Calculated properties

InGaZnO4 [P2/m], Hf on In's site, Ga and Zn ordered in rows, charge +1, on the In site with 6 O at 2.17 to 2.23 Å, atom: O with 2 Ga at 1.86 to 2.06 Å and 2 Zn at 2.04 Å, 5.0 Å from the defect / PBEsol ΔSCF on r2SCAN geometries (remark: such values missed their lab check) / oxygen 1s core-electron binding energy minus its value at the same site in the defect-free lattice: 0.67 eV / O 1s binding energy minus its site-averaged value in the defect-free lattice: 0.77 eV